Q: What does PBEsol give for NaLi$_{7}$HfO$_{6}$ in P1?
A: The energy of mixing ΔE$_{mix}$ (reference states: Li$_{8}$HfO$_{6}$ and Na$_{8}$HfO$_{6}$, both in space group R-3) is 37.77 meV/atom.